DFT results

titanium niobium fluoride (TiNbF6) (#225) by SCAN (remark: doubtful: a missing or small moment may come from starting with too little spin, or none) → maximum atom-resolved spin moment 1.145 Bohr magnetons
Ti-Cu compound Ti2Cu7 (#69) by r²SCAN → volume 13 Å³/atom
Au-Cu compound Au7Cu2 (#162) by TM → calculated electronic band gap 0.0 eV
CoB2PbO6 (#148) by r²SCAN → volume 10 Å³/atom
BaSrAl4Se4Te4 (#21) by HSE12 → onset of the high-absorption region (α ≥ 10/μm) 4.125 eV, power reflection coefficient at 589 nm 17.25 %, 589 nm refractive index 2.421, imaginary part of the refractive index at 589 nm 0.000, 193 nm refractive index 2.439, imaginary part of the refractive index at 193 nm 2.194
iron aluminum sulfide (Fe2AlS2) (#139) by AM05 → volume 15 Å³/atom
Mn2Hg2SeTe3 (#156) by r²SCAN → volume 32 Å³/atom
Hf2Se5S (Pm) by PET-OMAD-S (machine-learned potential) (remark: doubtful: it includes the strain energy of another functional's geometry) → formation energy from the elements -1.1 eV/atom
GeHfO3 (#221), 12 GPa by TASK (remark: doubtful) → hole effective mass (harmonic mean over directions) 1.522 m0
In4BPSb4 (#160) by LDA → N(E) within ~0.2 eV of E_F 0.146 states/eV per atom
HfTe3Se (#40) by HSE → N(E) within ~0.2 eV of E_F 0.087 states/eV per atom
ZrTa2VS8 (P2/m) by PBEsol+DMFT → largest long-lived d-shell local moment in the paramagnetic state 1.904 Bohr magnetons, maximum short-time (τ = 0) d-shell moment 2.391 Bohr magnetons, effective mass enhancement 2.920
gold silver indium antimonide (Au3AgIn3Sb2) (#22) by GGA-PBEsol → calculated electronic band gap 0.0 eV
titanium silicide (TiSi) (#123), same cell size and shape as TiAl by GGA-PBEsol → mean carrier speed at the Fermi energy 4.448 10⁵ m/s, stiffness matrix element C11 181.8 GPa, stiffness matrix element C12 10.95 GPa, stiffness matrix element C13 57.57 GPa, stiffness matrix element C33 162.4 GPa, stiffness matrix element C44 42.99 GPa
AgSnBi (P42/mmc) by GGA-PBEsol (remark: doubtful) → total-energy difference E − E(ordered F-43m) -13.33 meV/atom
In3Ga2N2As3 (#8) by HSE → calculated electronic band gap 0.0 eV
Ti6P2O (C2/m) by r²SCAN → calculated electronic band gap 0.0 eV
ytterbium manganese antimonide (YbMnSb2) (#129), +−+− spin arrangement by GGA-PBEsol (remark: doubtful) → energy relative to the ferromagnetically initialized state -25.16 meV per Mn atom
rubidium rhenium oxide (Rb3ReO4) (#44) by r²SCAN → median of the optical transition energies 7.264 eV
cesium rhodium bromide (Cs2RhBr5) (#123) by GGA-PBEsol → volume 36 Å³/atom
Sr4SO3 (#215) by HSE → calculated electronic band gap 3.7 eV
Ca2PtNi3P4 (P-4m2) by HSE → N(E) within ~0.2 eV of E_F 0.405 states/eV per atom
lanthanum yttrium copper silicide (LaYCu2Si2) (#164) by optB86b-vdW+U → N(E) within ~0.2 eV of E_F 0.336 states/eV per atom
Rh4CuZnGa2 (P4/mmm) by GGA-PBEsol → N(E) within ~0.2 eV of E_F 0.637 states/eV per atom
WTiS2Se2 (#187), +2.4% isotropic strain within the (0001) plane by r2SCAN+D3(BJ) → volume 21 Å³/atom
Re3PtS4Te4 (#160) by BEEF-vdW → N(E) within ~0.4 eV of E_F 0.422 states/eV per atom
Sr2LaNbO6 (C2/m) by GGA-PBEsol (remark: without LO-TO splitting) → highest Γ-point phonon frequency 748 cm-1
Co-Ag-Sn compound CoAgSn6 (#148) by optPBE-vdW → formation energy from the elements 0.1 eV/atom
Pt-Ni-Ga compound Pt4NiGa (#65), ferromagnetic by TM → N(E) within ~0.4 eV of E_F 0.717 states/eV per atom, DOS spin polarization near E_F -20.29 %, maximum atom-resolved spin moment 0.719 Bohr magnetons
Ta-Co-Au compound TaCo4Au (#216), non-spin-polarized by HSE → calculated electronic band gap 0.0 eV
TaTiSi (P-62m) by PET-OMat-S (machine-learned potential) → formation energy from the elements -0.6 eV/atom
Ni3AgSb2Bi (#8), uniaxial strain ∥ [001]: +1.5% by WC → N(E) within ~0.2 eV of E_F 0.451 states/eV per atom